Computed values

Q: What does r2SCAN+rVV10 give for the etch step (*Si)GeCl3 → *SiCl + GeCl2(g) (GeCl2 leaving; once the site has reacted with 2 Cl2) on Si0.5Ge0.5(100)-(2×1), with one Cl on each dimer atom (at the Ge that starts bonded to Cl at 2.18, Cl at 2.18, Cl at 2.20, Cl at 2.77 and Si at 2.53 Å, whose 2.18 Å bond breaks, whose 2.53 Å bond breaks, 1.22 nm² cell) (remark: includes the strain of a crowded layer; may include the relief of strain in an etched pit; one random arrangement of the alloy; other bonds change too)?
A: The change in the cell's outward dipole (after the step, with any gaseous product gone, from the surface before the step) is 0.16 e Å.

Q: What does r2SCAN+rVV10 give for the reaction Si-H* + Si(OEt)4 → Si-OEt* + SiH(OEt)3 (ligand's swap with surface hydrogen) on 2×1-reconstructed Si(100) surface with each dimer atom capped by a single hydrogen atom (A_cell = 1.18 nm²)?
A: The change in the cell's outward dipole (at the transition state, from the surface before the step) is 0.28 e Å, the Hirshfeld charge of the reacting H atom (at the transition state) is -0.12 e, the Hirshfeld charge of the reacting O atom (at the transition state) is -0.13 e and the change in the cell's outward dipole (after the step, with any gaseous product gone, from the surface before the step) is 0.17 e Å.